2H-MoS₂:P (P63/mmc, [P] = 5.8×10²⁰ cm⁻³, 1.56% of S sites), layered bulk, neutral dopants in a periodic supercell, undoped r2SCAN+rVV10 lattice parameters, without SOC by r2SCAN on r2SCAN+rVV10 geometries (remark: the same calculation in HSE06 missed its lab check) → conductivity effective mass of the undoped host with the same number of holes in the rigid-band model 0.845 m_e, bare plasma energy for the same number of holes in the rigid bands of the undoped host 0.970 eV
InAlP2 (P-4m2) with Zn on 6.25% of the In sites (6.8×10²⁰ cm⁻³), ordered alloy, periodic array of neutral dopants, at the undoped r2SCAN lattice, no spin-orbit coupling by TASK on r2SCAN geometries (remark: the same calculation in HSE06 missed its lab check) → conductivity effective mass of the undoped host with the same number of holes in the rigid-band model 0.646 m_e, bare plasma energy for the same number of holes in the rigid bands of the undoped host 1.21 eV
F-doped anatase TiO₂ (I41/amd) with 3.12% of the O sites substituted (1.8×10²¹ cm⁻³), periodic neutral impurities, r2SCAN lattice of the undoped host, spin-orbit coupling neglected by r²SCAN (remark: the same calculation in HSE06 missed its lab check) → electron optical mass (pristine host, rigid-band model, same carrier concentration) 1.11 m_e, unscreened free-carrier plasma energy from rigid filling of the undoped host's conduction bands to the same electron concentration 1.51 eV
silicon-doped GaP (F-43m) with a dopant concentration of 7.7×10²⁰ atoms/cm³ (3.12% of the phosphorus replaced), periodic neutral impurities, r2SCAN lattice of the undoped host, spin-orbit coupling neglected by r²SCAN (remark: the same calculation in HSE06 missed its lab check) → conductivity effective mass of the undoped host with the same number of holes in the rigid-band model 0.456 m_e, bare plasma energy for the same number of holes in the rigid bands of the undoped host 1.53 eV
BP:Ge (F-43m, [Ge] = 2.7×10²¹ cm⁻³, 6.25% of the B sublattice), periodic neutral impurities, r2SCAN lattice of the undoped host, spin-orbit coupling neglected by HSE06 on r2SCAN geometries (remark: this method missed its lab check) → electron optical mass (pristine host, rigid-band model, same carrier concentration) 0.433 m_e, unscreened free-carrier plasma energy from rigid filling of the undoped host's conduction bands to the same electron concentration 2.92 eV
BAs:Zn (F-43m, [Zn] = 1.1×10²¹ cm⁻³, 3.12% of the B sublattice), periodic neutral impurities, r2SCAN lattice of the undoped host, spin-orbit coupling neglected by TASK on r2SCAN geometries (remark: the same calculation in HSE06 missed its lab check) → conductivity effective mass of the undoped host with the same number of holes in the rigid-band model 0.311 m_e, bare plasma energy for the same number of holes in the rigid bands of the undoped host 2.25 eV
I-doped 2H-WS₂ (P63/mmc, 6.25% of S sites substituted, 2.3×10²¹ cm⁻³), layered bulk, neutral dopants in a periodic supercell, undoped r2SCAN+rVV10 lattice parameters, without SOC by TASK on r2SCAN+rVV10 geometries (remark: the same calculation in HSE06 missed its lab check) → electron optical mass (pristine host, rigid-band model, same carrier concentration) 0.644 m_e, unscreened free-carrier plasma energy from rigid filling of the undoped host's conduction bands to the same electron concentration 2.22 eV
BAs (F-43m) with Si on 1.56% of the B sites (5.7×10²⁰ cm⁻³), periodic array of neutral dopants, at the undoped r2SCAN lattice, no spin-orbit coupling by HSE06 on r2SCAN geometries (remark: this method missed its lab check) → electron optical mass (pristine host, rigid-band model, same carrier concentration) 0.325 m_e, unscreened free-carrier plasma energy from rigid filling of the undoped host's conduction bands to the same electron concentration 1.56 eV
HfS₂ (P-3m1) with 2.08% of the S sites occupied by Br (6.2×10²⁰ cm⁻³), layered bulk, neutral dopants in a periodic supercell, undoped r2SCAN+rVV10 lattice parameters, without SOC by r2SCAN on r2SCAN+rVV10 geometries (remark: the same calculation in HSE06 missed its lab check) → electron optical mass (pristine host, rigid-band model, same carrier concentration) 0.698 m_e, unscreened free-carrier plasma energy from rigid filling of the undoped host's conduction bands to the same electron concentration 1.11 eV
Br-doped 2H-WSe₂ (P63/mmc, 6.25% of Se sites substituted, 2.0×10²¹ cm⁻³), layered bulk, neutral dopants in a periodic supercell, undoped r2SCAN+rVV10 lattice parameters, without SOC by HSE06 on r2SCAN+rVV10 geometries (remark: this method missed its lab check) → electron optical mass (pristine host, rigid-band model, same carrier concentration) 0.582 m_e, unscreened free-carrier plasma energy from rigid filling of the undoped host's conduction bands to the same electron concentration 2.18 eV
SiGe:Cd (F-43m, [Cd] = 1.5×10²¹ cm⁻³, 6.25% of the Ge sublattice), ordered alloy supercell, periodic charge-neutral doping, pristine r2SCAN lattice constants, SOC not included by r²SCAN (remark: the same calculation in HSE06 missed its lab check) → conductivity effective mass of the undoped host with the same number of holes in the rigid-band model 0.390 m_e, bare plasma energy for the same number of holes in the rigid bands of the undoped host 3.22 eV
InAlP2 (P-4m2) with Se on 1.56% of the P sites (3.4×10²⁰ cm⁻³), ordered alloy, periodic array of neutral dopants, at the undoped r2SCAN lattice, no spin-orbit coupling by LAK on r2SCAN geometries (remark: the same calculation in HSE06 missed its lab check) → electron optical mass (pristine host, rigid-band model, same carrier concentration) 0.452 m_e, unscreened free-carrier plasma energy from rigid filling of the undoped host's conduction bands to the same electron concentration 1.02 eV